DFT results

LAK on r²SCAN geometries predicts that an O vacancy (charge +1; the missing O was bonded to 2 In, 1 Ga and 1 Zn; nearest metals Ga at 1.7 Å, In at 2.4 Å, Zn at 2.6 Å, In at 2.8 Å and Zn at 3.2 Å) in amorphous InGaZnO4 (remark: not checked against measurements; a learned potential made the glass; this form is never the stable one in HSE06) has a standard deviation of the whole ESR pattern from In, Ga and H hyperfine splittings of 78.9 mT, a standard deviation of the whole ESR pattern from In, Ga and H hyperfine splittings (without the nucleus that adds most) of 42.5 mT and a participation ratio of the spin (as a share of a cell of about 170 atoms) of 0.047.